Computed values

## MnRu6Si5 in Cmmm
r2SCAN meta-GGA results
energy of formation: -0.63 eV per atom